First-principles data

With PBEsol, we obtain for orthorhombic RePtS2Te2 (space group Imm2) (biaxially strained by +2% in the (100) plane) a longest Re bond length in the first coordination shell of 2.777 Å and a strain perpendicular to the (100) plane of -0.814 %. With PBE+D3(BJ), we obtain for monoclinic Mo3ReS6Se2 (space group Cm) (biaxially strained by -0.75% in the (100) plane) a longest Re bond length in the first coordination shell of 2.541 Å and a strain perpendicular to the (100) plane of 0.337 %. Calculations on monoclinic MoReTe4 (space group C2/m) (ε_[010] = -2.4%, uniaxial) with rev-vdW-DF2 yield a longest Re bond length in the first coordination shell of 2.972 Å and an average lateral strain of 1.210 %. Calculations on orthorhombic NbW2ReS8 (space group Pmm2) with rev-vdW-DF2 yield a longest Re bond length in the first coordination shell of 2.404 Å. With PBEsol, we obtain for ScTaV2Re2 (space group Imm2) (at 12 GPa) a longest Re bond length in the first coordination shell of 2.544 Å and a ΔV/V of -4.650 %. Calculations on orthorhombic W2Re (space group Fmmm) (biaxially strained by +2% in the (001) plane) with PBEsol yield a longest Re bond length in the first coordination shell of 2.769 Å and a strain perpendicular to the (001) plane of -1.772 %.